{"compound": "HfZrTiPdNi3As4", "space_group": "#1", "system": "neutral Ni vacancy (V(Ni)) (4-fold site), 33-atom cell, from the pure elements", "method": "PET-OMat-S (machine-learned potential)", "formation energy [eV]": 1.0}
{"compound": "Sc3Ir2CoSn3 intermetallic", "space_group": "#189", "system": "Nb replacing Sc (Nb(Sc)), 1 in 9", "method": "r2SCAN", "spin polarisation near the Fermi level [%]": -18.06}
{"compound": "Zr5Ti4Ir4", "space_group": "I4/m", "method": "PET-OMat-S (machine-learned potential)", "volume [Å³ per atom]": 19}
{"compound": "double perovskite Sr2CuOsO6(100)", "system": "10.7 Å film", "method": "PBEsol", "magnetic moment [μB per atom]": 0.0}